1. melt-quenched amorphous InGaZnO4 (quench rate 270 K/ps), In atom (bonded to 4 O; 3.61 Å from the defect) at an O vacancy holding one H (charge +1; as H on metal; the missing O was bonded to 2 In and 2 Zn; nearest metals Zn at 2.0 Å, Zn at 2.0 Å, In at 2.1 Å, Zn at 3.2 Å and Ga at 3.3 Å): HSE06 on r²SCAN geometries (remark: such values missed their lab check, which had only other elements; a learned potential made the glass; includes a lasting rearrangement of the glass) C_Q(¹¹⁵In) 162 MHz